HSE06 on r2SCAN geometries gives an O atom (neighbours Ga at 1.91 Å (which has 6 O), Ga at 1.98 Å (5 O), In at 2.05 Å (5 O), In at 2.55 Å (6 O); 2.38 Å from the defect) at an O vacancy holding one H (charge -1; as H on metal; the missing O was bonded to 2 In and 1 Ga; nearest metals Ga at 1.9 Å, In at 2.1 Å, In at 2.3 Å, In at 3.2 Å and Ga at 3.3 Å) in amorphous In-Ga-O with In:Ga = 2:1 (remark: such values missed their lab check; a learned potential made the glass; metals trap two of the electrons, and in HSE06 such forms are almost never as stable as charge +1) a ¹⁷O NMR quadrupolar coupling parameter C_Q of 4.41 MHz and an electric-field-gradient (EFG) asymmetry η of 0.45. r2SCAN+rVV10 gives a gain peak (mostly the symmetric Ge-H stretch of GeH2 bonded to two Ge) in the infrared difference spectrum (after less before, reacting groups only, field normal to the surface, 20 cm-1 line width) of the step Ge2H6(g) → Ge2H5* + H* (at the two atoms of one dimer (bare Ge and bare Ge)) on otherwise H-covered Si(001)-2×1 (2.4 nm² cell) (remark: not checked against measurements; the product may have lower forms) a per-cell gain in infrared absorption intensity, given as that of one equally tall line of 23 km/mol. r2SCAN with semicore states gives an O atom (bonded to 3 Ga at 1.86 to 1.96 Å) in amorphous In-Ga-O with In:Ga = 1:2 (defect-free, quenched sample 8) (remark: such values missed their lab check; a learned potential made the glass) a ¹⁷O NMR quadrupolar coupling parameter C_Q of 4.01 MHz. rev-vdW-DF2 gives the band of the antisymmetric C-H stretch of CH3 bonded to N (4 modes per cell) at the reacting site after the step SiMe3(NMe2) → SiMe3* + NMe2* on GaN(10$\bar{1}$0), clean surface (1.0 nm² cell) (remark: not checked against measurements; the product may have lower forms) an IR band intensity per simulation cell (electric field along the surface normal) of 56 km/mol. TASK gives a C vacancy with added 3 H near the interface of SiO2 on the polar faces of 4H-SiC (3.8 Å into the 4H-SiC from interface 1, the Si face, (0001), of 4H-SiC against SiO2) (remark: one site in one model; the same calculation in HSE06 missed its lab check) a Fermi level above the 4H-SiC VBM at which charge states +1 and 0 have equal formation energy of 1.86 eV and a Fermi level above the 4H-SiC VBM at which charge states 0 and -1 have equal formation energy of 2.27 eV. rev-vdW-DF2 gives the HfSSe-on-ZrS$_{2}$ bilayer, AbC AbC stacked, with the HfSSe layer ordered Se-Hf-S upward (sites lettered from the bottom, anions in capitals, strained to a common lattice) (remark: not checked against measurements) an electrostatic potential jump from the vacuum below to the vacuum above of 50.1 mV, an interlayer shear mode (SM) frequency for rigid layers of 19.3 cm-1 and a rigid-layer compressional mode frequency of 36.3 cm-1. DFT (r2SCAN) predicts that a substitutional Ce impurity at the Ga site in GaAl$_{7}$N$_{8}$ (Cm) (an ordered alloy) has a number of unpaired electrons in the +1 charge state of 0.0, a number of unpaired electrons in the 0 charge state of 1 and a Ce local moment for q = 0 (PAW sphere) of 0.85 Bohr magnetons. DFT (r2SCAN) gives one additional Cl atom incorporated in an amorphous W$_{4}$N matrix (mean over cells) (remark: not checked against measurements; a most stable site has a host atom moved to another place, and a lower one may have been missed; a learned potential made the glass) a ΔZPE of the solution energy at the ground-state site, from gas-phase Cl$_{2}$ of 0.04 eV.